Simulation summary

YRu₂RhGa₄ in R3̄m, rhombohedral by r2SCAN → interband contribution to ε2 at 0.5 eV 29, interband contribution to ε2 at 0.75 eV 36, interband contribution to ε2 at 1 eV 28, interband contribution to ε2 at 1.25 eV 26, interband contribution to ε2 at 1.5 eV 24, interband contribution to ε2 at 2 eV 21
Y₃BiSb₂ in Immm, orthorhombic by r2SCAN+rVV10 → interband contribution to ε2 at 3 eV 11, interband contribution to ε2 at 5 eV 9.7
Ag₂InGa₆ in C2/m, monoclinic by r2SCAN → interband contribution to ε2 at 0.5 eV 116, interband contribution to ε2 at 0.75 eV 98, interband contribution to ε2 at 1 eV 73, interband contribution to ε2 at 1.25 eV 51, interband contribution to ε2 at 1.5 eV 48, interband contribution to ε2 at 2 eV 30
ZrNb₂W in P4/mmm, tetragonal by r2SCAN → interband contribution to ε2 at 3 eV 18, interband contribution to ε2 at 5 eV 19